Computed values

formula & space group & system & method & remark & result \\
\hline
CoFeNi & No. 107 & - & PET-OMat-S (machine-learned potential) & - & elastic constant C11 178.8 GPa; elastic constant C12 213.8 GPa; elastic constant C13 155.9 GPa; elastic constant C33 201.8 GPa; elastic constant C44 108.8 GPa \\
Ba$_2$O$_8$Si$_2$Sn & No. 100 & - & MACE-MPA-0 (machine-learned potential) & - & elastic constant C11 168.8 GPa; elastic constant C12 85.68 GPa; elastic constant C13 43.44 GPa; elastic constant C33 92.26 GPa; elastic constant C44 -246.6 GPa \\
L12-ordered AuFe$_3$ & - & - & AM05 & - & elastic constant C11 232.0 GPa; elastic constant C12 162.2 GPa; elastic constant C44 115.8 GPa; Poisson's ratio (Hill average) 0.329; longitudinal speed of sound in a polycrystal 4.870 km/s; transverse speed of sound in a polycrystal 2.460 km/s \\
MoNb & No. 123 & - & PBE & doubtful: the cell is unstable against strain in DFT & elastic constant C11 395.7 GPa; elastic constant C12 100.2 GPa; elastic constant C13 131.9 GPa; elastic constant C33 321.5 GPa; elastic constant C44 30.94 GPa \\
Co2Mn & I4/mcm & - & PET-OMat-S (machine-learned potential) & - & elastic constant C11 187.2 GPa; elastic constant C12 192.4 GPa; elastic constant C13 154.6 GPa; elastic constant C33 312.2 GPa; elastic constant C44 66.89 GPa \\
Al$_2$Mo & No. 225 & - & EAM (force field) & - & elastic constant C11 24.65 GPa; elastic constant C12 54.00 GPa; elastic constant C44 -29.82 GPa \\
AsGa$_2$HgLi$_2$ & No. 156 & - & PET-OMAD-S (machine-learned potential) & - & elastic constant C11 55.97 GPa; elastic constant C12 57.48 GPa; elastic constant C13 34.24 GPa; elastic constant C33 71.16 GPa; elastic constant C44 19.60 GPa \\
PbSeTeZn & No. 160 & - & PET-MAD-S 1.6 (machine-learned potential) & - & elastic constant C11 5.27 GPa; elastic constant C12 61.14 GPa; elastic constant C13 -1.85 GPa; elastic constant C33 14.68 GPa; elastic constant C44 -40.80 GPa \\
ordered NaTa$_{0.5}$Nb$_{0.5}$O$_3$ & No. 148 & - & MACE-MPA-0+D3(BJ) (machine-learned potential) & - & elastic constant C11 264.4 GPa; elastic constant C12 84.64 GPa; elastic constant C13 87.17 GPa; elastic constant C33 235.2 GPa; elastic constant C44 -0.08 GPa \\
CrN$_2$Ta & No. 123 & - & MACE-MPA-0 (machine-learned potential) & - & elastic constant C11 284.3 GPa; elastic constant C12 298.2 GPa; elastic constant C13 119.0 GPa; elastic constant C33 474.3 GPa; elastic constant C44 5.63 GPa \\
fluorite-type IrO$_2$ & - & - & PBEsol & doubtful: the cell is unstable against strain in DFT & elastic constant C11 520.3 GPa; elastic constant C12 211.9 GPa; elastic constant C44 -27.40 GPa \\
CdCuMg$_2$ & No. 225 & using the Mg$_2$AuCd cell parameters & SevenNet-0 (machine-learned potential) & - & elastic constant C11 43.62 GPa; elastic constant C12 43.95 GPa; elastic constant C44 16.88 GPa \\
LaO$_3$Sc & No. 156 & - & SevenNet-l3i5 (machine-learned potential) & - & elastic constant C11 162.5 GPa; elastic constant C12 129.4 GPa; elastic constant C13 56.46 GPa; elastic constant C33 100.3 GPa; elastic constant C44 48.12 GPa \\
ordered Na$_{0.5}$Li$_{0.5}$BiO$_3$ & No. 155 & - & SevenNet-0+D3(BJ) (machine-learned potential) & - & elastic constant C11 177.8 GPa; elastic constant C12 80.53 GPa; elastic constant C13 65.42 GPa; elastic constant C33 123.9 GPa; elastic constant C44 -323.6 GPa \\
GaP$_2$Sb & No. 156 & - & MACE-MPA-0 (machine-learned potential) & doubtful: the cell is unstable against strain in DFT & elastic constant C11 80.70 GPa; elastic constant C12 27.44 GPa; elastic constant C13 -11.58 GPa; elastic constant C33 24.12 GPa; elastic constant C44 -24.16 GPa \\
ordered PbHf$_{0.5}$Ti$_{0.5}$O$_3$ & No. 99 & - & MACE-MPA-0+D3(BJ) (machine-learned potential) & - & elastic constant C11 252.7 GPa; elastic constant C12 83.63 GPa; elastic constant C13 86.05 GPa; elastic constant C33 144.4 GPa; elastic constant C44 -50.46 GPa \\
Al$_3$CoN & No. 160 & - & PET-OMat-S (machine-learned potential) & - & elastic constant C11 135.7 GPa; elastic constant C12 138.3 GPa; elastic constant C13 80.34 GPa; elastic constant C33 246.8 GPa; elastic constant C44 22.67 GPa \\
fluorite-type Al$_2$Cu & - & - & EAM (force field) & - & elastic constant C11 121.6 GPa; elastic constant C12 83.69 GPa; elastic constant C44 -6.83 GPa \\
Cl$_3$Rb$_5$Se & No. 189 & - & MACE-MPA-0+D3(BJ) (machine-learned potential) & - & elastic constant C11 21.48 GPa; elastic constant C12 15.48 GPa; elastic constant C13 7.16 GPa; elastic constant C33 20.59 GPa; elastic constant C44 -2.20 GPa \\
Ag$_3$AsCd$_3$P$_2$ & No. 174 & - & PET-OMAD-S (machine-learned potential) & - & elastic constant C11 103.0 GPa; elastic constant C12 82.96 GPa; elastic constant C13 68.40 GPa; elastic constant C33 100.1 GPa; elastic constant C44 -11.29 GPa \\
MoN$_2$Nb & No. 123 & - & PET-MAD-S 1.6 (machine-learned potential) & - & elastic constant C11 320.5 GPa; elastic constant C12 363.8 GPa; elastic constant C13 125.9 GPa; elastic constant C33 573.9 GPa; elastic constant C44 9.60 GPa \\
Co & No. 229 & - & LDA & doubtful: the cell is unstable against strain in DFT & elastic constant C11 202.8 GPa; elastic constant C12 288.0 GPa; elastic constant C44 162.6 GPa \\
Al$_3$As$_3$In$_2$N$_2$ & No. 160 & - & MACE-MPA-0 (machine-learned potential) & - & elastic constant C11 45.72 GPa; elastic constant C12 99.46 GPa; elastic constant C13 62.85 GPa; elastic constant C33 147.4 GPa; elastic constant C44 20.45 GPa \\
AuMn$_2$Pd & No. 225 & - & PET-OMat-S (machine-learned potential) & not the ground state & elastic constant C11 114.6 GPa; elastic constant C12 119.3 GPa; elastic constant C44 65.24 GPa \\